First-principles data

Compound, Symmetry, Case, Theory, Remark, Result
NaCl-type lithium hydride, -, "Li-site Ga, 1 in 27", AM05, -, calculated max. energy gap near EF 1.409 eV; calculated electronic gap between occupied and empty levels 0.750 eV
ordered ZnS0.5Se0.5 (10-10) surface, P63mc, 6.8 Å film, GGA-PBE, -, electron affinity χ 4.07 eV
Pt2Pd3, Immm, "(001) surface, 7.0 Å film", MACE-MPA-0 (machine-learned potential), -, γ_surf 1.68 J/m^2
Ga3SbAs2, P3m1, "neutral Sb monovacancy, 24-atom cell, from the pure elements", DFT-LDA, doubtful: it includes the strain energy of another functional's geometry, E_form 2.83 eV
orthorhombic nickel monogermanide (001) surface, Pnma, 11.5 Å film, r²SCAN, -, density of electronic states g(E) within roughly 0.2 eV on either side of the Fermi level 0.426 states/eV per atom
elemental ruthenium, Cmcm, -, PW91, -, density of electronic states g(E) within roughly 0.4 eV on either side of the Fermi level 0.811 states/eV per atom
Zr2NiZnAl2, C2/m, -, GGA-PBEsol, -, lattice constant a 9.887 Å; unit cell dimension b 3.807 Å; lattice parameter c 5.237 Å; crystal density 6.077 g/cm3; avg. NN distance rNN 2.553 Å; lattice angle β of the conventional cell 91.94 °
scandium orthoaluminate (11-20) surface, R3c, 10.2 Å film, DFT-LDA, -, calculated minimum direct band gap 3.805 eV
Pb2ZrNbO6, Fm-3m, -, GGA-PBEsol, -, cell volume per atom 13.7 Å^3/atom
ordered Zr0.5Ti0.5WSi2, Pmm2, "Si-site Bi (next to 6 Si, 1 Ti, 3 W and 2 Zr), 1 in 16", DFT-LDA, -, substitution energy 2.03 eV
SiSSe, -, "Se-site I in a sheet, 1 in 12", GGA-PBE, -, lattice constant a 3.421 Å; height difference Δz between the highest and lowest atoms 3.353 Å; average of the 3 shortest interatomic distances from the doping site 2.933 Å; per-atom area change ΔA/A0 0.929 %
Ba7Ga4As9, Pmmn, "As-site Si (site 5 of 5), 1 in 18", GGA-PBEsol, doubtful, substitution energy 1.83 eV
IrSbS, Pmn21, -, GGA-PBE, doubtful: it includes the strain energy of another functional's geometry, E_f -0.41 eV/atom
WTiO4 (010) surface, Cmmm, 10.4 Å film, GGA-PBE, -, avg. NN distance rNN 1.949 Å; film thickness (nucleus to nucleus) 9.713 Å; minimum distance between any two atoms 1.859 Å
Sc2ZrAs2Se2, Pmmm, "neutral As monovacancy (6-fold site), 28-atom cell, from the pure elements", PET-OMat-S (machine-learned potential), -, E_form 3.08 eV
Ti2CoNi3Si6, Amm2, "neutral Ni monovacancy (site 1 of 2), 24-atom cell, from the pure elements", DFT-LDA, doubtful: it includes the strain energy of another functional's geometry, E_form 2.33 eV
Bi3SbTe6, Pm, "nanosheet, 2 layers", DFT-LDA, -, electron affinity χ 4.71 eV
ordered Si0.5Ge0.25Sn0.25 (11-20) surface, R3m, "6.1 Å film, hydrogen-capped", DFT-LDA, -, ionisation energy 4.72 eV
Ba2CoNiO5, P4/mmm, -, SevenNet-0 (machine-learned potential), -, second-order elastic constant C44 48.00 GPa; largest normal-mode wavenumber at the simulation cell's Brillouin-zone center 516.4 cm^-1; Voigt-Reuss-Hill Poisson ratio ν_VRH 0.334; longitudinal wave speed cL in a polycrystal 4.976 km/s; polycrystalline shear wave velocity 2.484 km/s; Debye characteristic temperature from elastic data 342.4 K
SnBiSbTe4, R3m, -, LDA (VWN), -, calculated VBM–CBM gap 0.19 eV
PbGeSi4C4Sn2, Cm, -, GGA-PBEsol, -, density of electronic states g(E) within roughly 0.4 eV on either side of the Fermi level 0.184 states/eV per atom
ordered Sn0.75Ge0.25O2, Immm, "Sn-site Bi (site 2 of 2), 1 in 6", HSE03, -, calculated max. energy gap near EF 0.622 eV; calculated electronic gap between occupied and empty levels 0.000 eV
ordered PtGe0.375Si0.625, Pm, "Ge-site Sb (next to 2 Ge and 6 Pt), 1 in 6", r²SCAN, -, lattice constant a 5.707 Å; unit cell dimension b 7.339 Å; lattice parameter c 6.071 Å; average of the 8 shortest interatomic distances from the doping site 2.791 Å; change in average atomic volume 1.782 %
ordered W0.25Mo0.75C, P-6m2, "C-site P (next to 6 Mo), 1 in 12", GGA-PBEsol, -, density of electronic states g(E) within roughly 0.4 eV on either side of the Fermi level 0.202 states/eV per atom